Calculated properties

## Ta5Cr2 (C2/m, monoclinic)
PBEsol results
softest optical mode frequency at q = 0 (negative if unstable): 84.82 cm-1

## LiNbRhTl (F-43m, cubic)
PBEsol results
softest optical mode frequency at q = 0 (negative if unstable): 153.4 cm-1
Δn (n_e − n_o): 0.000

## Ag3TlGa2Te6 (I-4, tetragonal)
PET-OMAD-S (machine-learned potential) results
cell volume per atom: 31 Å3/atom

## B5PBi2Sb2 (I-4m2, tetragonal)
HSE06 results
remark: doubtful
theoretical E_gap: 0.3 eV

## Ag8Ga (I4/mmm, tetragonal), cell parameters taken from Ag8Pb
r2SCAN+SOC results
remark: doubtful
N(E) within ~0.2 eV of E_F: 0.321 states/eV per atom

## Mg2Hg2BeZn3S8 (Pm, monoclinic)
r²SCAN results
average Be-site bond length (4 nearest neighbors): 2.223 Å

## Sc2PdCu (Fm-3m)
optB86b-vdW results
bulk modulus: 107 GPa

## Mg4PdAg2 (R-3m, rhombohedral)
PBEsol results
elastic tensor component C33: 98.56 GPa
elastic tensor component C44: 27.67 GPa
Voigt-Reuss-Hill Poisson ratio ν_VRH: 0.311
polycrystalline longitudinal sound velocity: 4.396 km s⁻¹
polycrystalline transverse sound velocity: 2.303 km s⁻¹
Θ_D (elastic): 288.4 K

## InGa6N7 (R3m, rhombohedral)
PET-OMat-S (machine-learned potential) results
elastic tensor component C44: 80.89 GPa
Voigt-Reuss-Hill Poisson ratio ν_VRH: 0.246
empirically estimated Vickers hardness: 14.29 GPa
polycrystalline longitudinal sound velocity: 6.811 km s⁻¹
polycrystalline transverse sound velocity: 3.951 km s⁻¹
Θ_D (elastic): 564.7 K

## CsIn4I5 (R-3m, rhombohedral)
HSE06 results
Θ_D (elastic): 102.8 K

## Sr3TiSiO7 (I4mm, tetragonal)
r2SCAN+rVV10 results
ΔE_f: -3.3 eV/atom

## Sr2OsBiO6 (R-3, rhombohedral)
r²SCAN results
crystal density: 7.643 g/cm³
mean nearest-neighbour (NN) spacing: 2.120 Å
a: 5.999 Å
unit-cell parameter c: 14.02 Å

## ReIr3 (P63/mmc)
HISS results
cell volume per atom: 14 Å3/atom

## BaRuO4 (I4_1/amd, tetragonal)
r²SCAN results
strong optical absorption onset E_onset at 10 μm⁻¹: 3.347 eV
reflectance R at λ = 589 nm: 13.29 %
real part of the complex refractive index at 589 nm: 2.147
imaginary part of the refractive index at 589 nm: 0.037
real part of the complex refractive index at 193 nm: 1.642
imaginary part of the refractive index at 193 nm: 1.045

## NbZnI4 (C2/m, monoclinic)
vdW-DF-cx results
ΔE_f: -0.7 eV/atom

## MnCr2SiSe6 (R3, rhombohedral), -2% isotropic strain within the (0001) plane
MACE-MPA-0 (machine-learned potential) results
ΔE vs. the undeformed cell: 6.461 meV/atom
average in-plane normal stress (+ tensile, − compressive): -2.589 GPa

## Ag2AlFeCl6I2 (P1), spins ferromagnetic
PBEsol+U results
magnetization M: 0.4 μB/atom

## Sn4CdTe5 (P-6m2, hexagonal)
PBEsol results
ΔE_f: -0.1 eV/atom

## Co2TaSi2 (I4/mmm, tetragonal), -1.2% isotropic strain within the (100) plane
PBEsol+DMFT results
theoretical E_gap: 0.0 eV

## rocksalt indium(III) phosphide, +2.4% uniaxial deformation along [110], cell otherwise fixed
PBEsol results
N(E) within ~0.2 eV of E_F: 0.542 states/eV per atom
average band velocity magnitude at E_F: 7.354 10⁵ m/s
ΔE vs. the undeformed cell: 4.470 meV/atom
uniaxial tensile stress (negative in compression): 2.921 GPa

## Ag8Ge (I4/mmm)
r2SCAN+rVV10 results
ΔE_f: 0.1 eV/atom

## PtSn4S8Se2 (P3m1, trigonal)
mBEEF results
remark: doubtful: it includes the strain energy of another functional's geometry
ΔE_f: -0.4 eV/atom

## Ti2SnP (P6_3/mmc, hexagonal)
r2SCAN-L results
cell volume per atom: 18 Å3/atom

## HgMgSeTe (Pmn21)
PET-OMat-S (machine-learned potential) results
ΔE_f: -0.6 eV/atom

## α-Bi2SeO5 (Aem2, orthorhombic)
MACE-MPA-0+D3(BJ) (machine-learned potential) results
ΔE_f: -1.4 eV/atom
expt.: formation enthalpy = -1.169 eV/atom (298.15 K, determinations scatter widely, none recommended, solution calorimetry)

## Sb3AsSeS2 (Cm), on the lattice of Tl3AsSeS2
optB88-vdW results
remark: doubtful: so small a gap may close between the k-points
theoretical E_gap: 0.0 eV

## Na2TlInCl4 (Imma, orthorhombic)
HSE06 results
theoretical E_gap: 3.2 eV

## ordered Zr0.5Ti0.5Pd (P4/mmm, tetragonal), -1.5% isotropic strain within the (001) plane
PBEsol+DMFT results
largest persistent d-electron local moment in the paramagnet: 0.239 μB
maximum equal-time d-shell moment: 1.638 μB
quasi-particle mass in units of the bare band mass: 1.136

## CaCoS2O8 (C2/m, monoclinic), -1% uniaxial strain parallel to [100]
PBEsol results
magnetization M: 0.2 μB/atom

## Sn2ZrSeTe5 (P3m1, trigonal)
LDA results
N(E) within ~0.2 eV of E_F: 0.344 states/eV per atom

## chromium disulfide (Fmm2, orthorhombic), cell parameters taken from VS2
HSE06+D3(BJ) results
theoretical E_gap: 0.4 eV

## wurtzite indium(III) antimonide (P6_3mc, hexagonal), -2.4% uniaxial strain parallel to [0001]
HSE12s results
theoretical minimum direct band gap: 0.507 eV
ΔE vs. the undeformed cell: 5.363 meV/atom
uniaxial tensile stress (negative in compression): -2.138 GPa
expt.: unstrained InSb (cubic, F-43m): band gap = 0.18 eV (300 K)